GaNb2C in R3m
functional: r²SCAN
plasma energy (a): 5.5 eV
plasma energy (c): 2.4 eV

TiYNaO4 in Pbcm
functional: r²SCAN
energy above hull: 21 meV/atom
cohesive energy: 6.29 eV/atom
density: 4.27 g/cm³